At the hybrid DFT (HSE06) level, silicon incorporated on the oxygen sublattice (Si_O) in α-Al2O3 shows a shortest Si–O bond length, q = +2 of 1.75 Å, a Si off-site displacement, q = +2 of 1.09 Å, a shortest Si–O bond length, q = +1 of 1.81 Å, a Si off-site displacement, q = +1 of 0.83 Å, a shortest Si–O bond length, q = 0 of 1.93 Å and a Si off-site displacement, q = 0 of 0.68 Å.

At the DD-RSH-CAM level, interstitial Si in hexagonal La2O3 (P-3m1) shows a shortest Si–O bond length, q = +4 of 1.61 Å, a shortest Si–O bond length, q = +2 of 1.68 Å and a shortest Si–O bond length, q = 0 of 1.71 Å.

According to DFT (r2SCAN), silicon incorporated on the oxygen sublattice (Si_O) in wurtzite BeO (P63mc, No. 186) (remark: this charge state isn't settled) has a shortest Si–O bond length, q = +6 of 1.60 Å, a Si off-site displacement, q = +6 of 2.58 Å, a shortest Si–O bond length, q = +4 of 1.69 Å, a Si off-site displacement, q = +4 of 1.22 Å, a shortest Si–Be bond length, q = 0 of 1.97 Å and a Si off-site displacement, q = 0 of 0.09 Å.

According to DFT (r2SCAN), a silicon interstitial defect (Si_i) in ZrO2 (P42/nmc, No. 137) (remark: the guest may have taken a host atom's site) has a shortest Si–O bond length, q = 0 of 1.68 Å.

According to hybrid DFT (HSE06), silicon incorporated on the oxygen sublattice (Si_O) in B-Nb2O5 (C2/c, No. 15) (8f position, CN = 2 (Nb), average neighbour distance 1.94 Å) (remark: this charge state isn't settled) has a shortest Si–O bond length, q = +6 of 1.76 Å, a Si off-site displacement, q = +6 of 2.13 Å, a shortest Si–O bond length, q = +3 of 1.76 Å and a Si off-site displacement, q = +3 of 1.95 Å.

According to DD-RSH-CAM, silicon incorporated on the hafnium sublattice (Si_Hf) in HfO2 (Pca21, No. 29) (remark: this charge state isn't settled) has a shortest Si–O bond length, q = +4 of 1.68 Å, a Si off-site displacement, q = +4 of 0.73 Å, a shortest Si–O bond length, q = +2 of 1.71 Å, a Si off-site displacement, q = +2 of 0.37 Å, a shortest Si–O bond length, q = +1 of 1.78 Å and a Si off-site displacement, q = +1 of 0.43 Å.

According to DFT (r2SCAN), silicon incorporated on the zinc sublattice (Si_Zn) in ZnInGaO4 (R3m, No. 160) has a shortest Si–O bond length, q = +2 of 1.67 Å and a Si off-site displacement, q = +2 of 0.05 Å.

At the DD-RSH-CAM level, a silicon interstitial defect (Si_i) in bixbyite In2O3 (Ia-3, No. 206) (remark: this charge state isn't settled) shows a shortest Si–O bond length, q = +4 of 1.60 Å.